According to DFT-PBEsol, antipolar orthorhombic (Pbca) Hf0.5Zr0.5O2 doped with 6.25 cat.% Ce (clamped to the polar phase's (111) plane at -2% biaxial strain, in its own lowest orientation, one quasi-random Hf15Zr15Ce2O64 cell) (remark: not checked against measurements) has a total energy difference with respect to the Pca2_1 ferroelectric film of -10.8 meV per formula unit.
At the DFT (r2SCAN) level, the non-polar Pbcn phase of HfO2 with 6.25% of the cations replaced by Si (clamped to the polar phase's (001) plane at -3% biaxial strain, in its own lowest orientation, one quasi-random Hf30Si2O64 cell) (remark: not checked against measurements) shows a total energy difference with respect to the Pca2_1 ferroelectric film of -70.6 meV per formula unit.
According to HSE06 on r²SCAN+rVV10 geometries, antipolar orthorhombic (Pbca) Hf0.5Zr0.5O2 doped with 3.12 cat.% Ca, charge-compensated by oxygen vacancies on 1.56% of the O sites (clamped to the polar phase's (001) plane at 0% biaxial strain, in its own lowest orientation, one quasi-random Zr16Hf15CaO63 cell) (remark: not checked against measurements) has a total energy difference with respect to the Pca2_1 ferroelectric film of -8.6 meV per formula unit.
According to DFT (LDA), antipolar orthorhombic (Pbca) ZrO2 with Ti on 6.25% of the cation sites (clamped to the polar phase's (111) plane at -1% biaxial strain, in its own lowest orientation, one quasi-random Zr30Ti2O64 cell) (remark: not checked against measurements) has a total energy difference with respect to the Pca2_1 ferroelectric film of -15.5 meV per formula unit.